When Pt4SrSb6 [C2/c] is calculated with GGA-PBEsol, the formation enthalpy is -0.6 eV atom⁻¹.
When V2CuLaO7Cl [P4/mmm] is calculated with r²SCAN, the formation enthalpy is -2.5 eV atom⁻¹.
We ran SevenNet-l3i5 (machine-learned potential) on CdHg2Zn2Se5 [R3m] and found that its formation enthalpy is -0.5 eV atom⁻¹.
We ran HSE on ordered Al1.5Ga2.5C3 [Pm] (remark: doubtful: it includes the strain energy of another functional's geometry) and found that its formation enthalpy is 0.2 eV atom⁻¹.
We ran rVV10 on C24H15BiF6O8S8 [P-1] and found that its formation enthalpy is -0.5 eV atom⁻¹.
When MoHfSi3C5 [P3m1] is calculated with r²SCAN, the formation enthalpy is -0.1 eV atom⁻¹.
We ran LDA on In2NiAu [P3m1] (remark: doubtful: it includes the strain energy of another functional's geometry) and found that its formation enthalpy is 0.1 eV atom⁻¹.
When ZrHfSi2O8 [Cm] is calculated with SevenNet-0 (machine-learned potential), the formation enthalpy is -3.0 eV atom⁻¹.